Computed values

## H_i in a-Ga-Sn-O (Ga:Sn = 1:1)
HISS results
remark: a learned potential made the glass; not checked against measurements; some of its traps are shallow in r2SCAN, and may ionise in a larger cell
s.d. over sites of ΔE(hydride → OH next to two trapped electrons) for q = -1: 0.50 eV